Pd2BaO4 (#11) by r2SCAN -> atomic volume 14.5 A^3/atom
In2LiAsS2 (#119) by optB88-vdW -> atomic volume 25.5 A^3/atom
AlIr6Zr (#123), +2% uniaxial deformation along [001] by vdW-DF-cx -> density of electronic states g(E) within roughly 0.2 eV on either side of the Fermi level 0.886 states/eV per atom
BiAlPb2O6 (#225) by SOGGA (remark: without LO-TO splitting) -> highest Γ-point phonon frequency 730 cm-1
Au5Pd (P4/mmm) by r2SCAN -> calculated energy band gap 0.00 eV
Pt3VSe6Te2 (#156), +2% [11-20] uniaxial strain, lateral dimensions fixed by r2SCAN+D3(BJ) -> ⟨dNN⟩ 2.566 Å, smallest first-neighbour distance of tellurium 2.649 Å, first-shell Te bond distance (max.) 2.659 Å
LaTeSe2O (P4/nmm), +2.25% biaxial strain in the (001) plane by PBEsol -> atomic volume 23.8 A^3/atom
Li4Y3Ge4 (#71) by vdW-DF-cx -> density of electronic states g(E) within roughly 0.4 eV on either side of the Fermi level 0.255 states/eV per atom
Fe2LiB2 (#139) by r2SCAN -> isotropic Poisson ratio (VRH) 0.346
ScNbMnFe (P-43m) by MACE-MPA-0 (machine-learned potential) -> transverse acoustic velocity vT in polycrystalline form 2.918 km/s, θD from elastic constants 392.6 K
HfTi2SrO6 (#123), pressurized to 2 GPa by optB88-vdW -> density of electronic states g(E) within roughly 0.2 eV on either side of the Fermi level 0.478 states/eV per atom
GaAlFeTa6 (#174), +0.5% uniaxial deformation along [0001] by BEEF-vdW -> density of electronic states g(E) within roughly 0.2 eV on either side of the Fermi level 0.595 states/eV per atom
GaAlCoLa (#36) by AM05+U+SOC -> density of electronic states g(E) within roughly 0.2 eV on either side of the Fermi level 0.445 states/eV per atom
Ti4Mn2Rh4Au2Al3Ga (Fmm2), -3% uniaxial strain along [010] by PET-OMAD-S (machine-learned potential) -> strain energy per atom 7.801 meV/atom, uniaxial tensile stress (negative in compression) -5.615 GPa
CrSn2Te2F2 (#115) by SevenNet-l3i5 (machine-learned potential) (remark: not the ground state) -> atomic volume 23.8 A^3/atom
Hg6Mg2Sr (#71) by HSE03 -> calculated energy band gap 0.00 eV